## ordered Mg0.5Zn0.5Lu [P4/mmm, tetragonal]
vdW-DF2 results
bulk modulus K: 49 GPa

## zirconium titanium indium carbide Zr3TiIn2C2 [P3m1, trigonal]
r2SCAN results
remark: doubtful
λ: 0.170

## cesium rubidium thallium chloride CsRb2TlCl6 [R3, rhombohedral]
PET-OMat-S (machine-learned potential) results
mean atomic volume: 39 Å³/atom

## Y6Al2N [Fm-3m]
r2SCAN results
remark: without LO-TO splitting
highest optical phonon frequency at Γ: 402 cm^-1